First-principles data

compound & symmetry & theory & result \\
\hline
trigonal Y3BiS2 & P-3m1 & r2SCAN & small-sphere absorption in water over the 400–700 nm range 27 μm²/μm³; small-sphere absorption in water over the 700–1350 nm range 8.6 μm²/μm³ \\
cubic YScAuZn & F-43m & r2SCAN & average atomic basin volume of yttrium from Bader analysis 15.5 Å^3; average atomic basin volume of scandium from Bader analysis 12.4 Å^3; average atomic basin volume of gold from Bader analysis 32.1 Å^3; average atomic basin volume of zinc from Bader analysis 23.8 Å^3 \\